r2SCAN+rVV10 run on α-RuI₃ in R-3, rhombohedral finished: electronic DOS in a window of about ±0.2 eV centered on the Fermi energy = 1.178 states/eV per atom
HSE06+D3 run on CAl4Cl6O in R3m finished: volumetric mass density = 1.762 g/cm3, ⟨d_NN⟩ = 1.945 Å, cell parameter a = 12.61 Å, unit-cell parameter c = 7.158 Å, mean distance between the Al site and its first-shell neighbors = 2.240 Å
PBEsol run on HgCd₇S₇Se in R3m, rhombohedral finished: mean atomic volume = 25.3 Å³ per atom
r2SCAN run on Zn₄HgCdTe₆ in P3m1, trigonal finished: mean atomic volume = 30.8 Å³ per atom
PBEsol run on PtFe6Ni7 in P4/mmm finished: net spin moment = 1.43 Bohr magnetons per atom
BEEF-vdW run on LuKTe₂ in R-3m, rhombohedral finished: mean atomic volume = 35.8 Å³ per atom
PET-OMat-S (machine-learned potential) run on ordered Hf₀.₅Zr₀.₅N in C2/m, monoclinic finished: mean atomic volume = 11.9 Å³ per atom
PBEsol run on Al₃NiPt₂ in P-4m2, tetragonal finished: mean atomic volume = 16.4 Å³ per atom
r2SCAN run on Al₂PdIr₂MnTi₂ in P-4m2, tetragonal, +2.4% biaxial strain in the (001) plane, other dimensions held finished: ⟨d_NN⟩ = 2.641 Å, shortest Al–X distance (X in the first shell) = 2.649 Å, longest Al bond length in the first coordination shell = 3.200 Å
PBEsol run on Al₃Ga₂As₄Sb in Imm2, orthorhombic finished: bulk elastic modulus = 67 GPa
r2SCAN run on Zn₁₁Mn₃ in Immm, orthorhombic, -2% biaxial strain in the (001) plane finished: electronic DOS in a window of about ±0.4 eV centered on the Fermi energy = 0.347 states/eV per atom, spin polarization around the Fermi energy = -37.40 %, highest spin magnetic moment among all atomic sites = 3.839 Bohr magnetons
r2SCAN run on TiTaAl in P63/mmc finished: bulk elastic modulus = 156 GPa
LDA run on PdTe2Br6 in P-1, at 2 GPa finished: computed band-gap energy = 0.49 eV
LDA run on GaTi₆N in R-3, rhombohedral finished: computed band-gap energy = 0.00 eV
PET-MAD-S 1.6 (machine-learned potential) run on ordered W₀.₇₅Mo₀.₂₅O₃ in Pmmm, orthorhombic, +1.6% biaxial strain in the (010) plane, other dimensions held finished: elastic strain energy = 10.61 meV per atom, average in-plane stress (tensile positive) = 7.548 GPa
PET-OMat-S (machine-learned potential) run on MgNbCo2 in Fm-3m finished: bulk elastic modulus = 152 GPa
r2SCAN run on B7N3As2Sb2 in R3m finished: volumetric mass density = 5.174 g/cm3, ⟨d_NN⟩ = 1.810 Å, cell parameter a = 3.227 Å, unit-cell parameter c = 54.54 Å, average distance from the N site to its 4 nearest neighbors = 1.830 Å
HSE06 run on ordered MnSe₀.₇₅S₀.₂₅ in P-43m, cubic (remark: not the ground state) finished: highest spin magnetic moment among all atomic sites = 4.525 Bohr magnetons
vdW-DF-C09 run on CdAgCuGeSe₂Te₂ in P1, triclinic (remark: doubtful: the gap is so narrow that the bands may be crossed or inverted) finished: computed E_g (direct) = 0.020 eV
AM05 run on Ni₄PtFeMn₄ in P4mm, tetragonal finished: net spin moment = 1.97 Bohr magnetons per atom
r2SCAN run on In₂Cd₂AuRh in P4/mmm, tetragonal (remark: doubtful: the k-mesh, or the interpolation on it, may be too coarse) finished: cell parameter a = 4.493 Å, unit-cell parameter c = 26.37 Å
HSE06+D3 run on BSF in Amm2, orthorhombic finished: cell parameter a = 2.966 Å, volumetric mass density = 1.865 g/cm3, ⟨d_NN⟩ = 1.483 Å
PBEsol run on AgInTe2 in I-42d, at 4 GPa (remark: doubtful: the gap is so narrow that the bands may be inverted) finished: electron band mass = 0.03 m_e
r2SCAN run on Pb₃Cd₃LaCe in P-4m2, tetragonal (remark: doubtful) finished: electronic DOS in a window of about ±0.2 eV centered on the Fermi energy = 1.044 states/eV per atom